Computed values

Compound	Case	Theory	Remark	E_t − E_v (0/-2), 4H-SiC [eV]	E_t − E_v (-1/-2), 4H-SiC [eV]
C on Si's site near the interface of SiO2 on 4H-SiC(1-100)	2.8 Å into the 4H-SiC from interface 1, at a site bonded to 4 C	DFT (r2SCAN)	one site in one model; one charge is only metastable; not converged with the cell's size; the same calculation in HSE06 missed its lab check	2.95	2.98